{"compound": "SnSiO4", "space_group": "Cmmm, no. 65", "method": "DFT-PBEsol", "volume [Å³/atom]": 9.9}
{"compound": "Rb2Au2I5Cl", "space_group": "Cm, no. 8", "method": "DFT-r2SCAN", "volume [Å³/atom]": 39.8}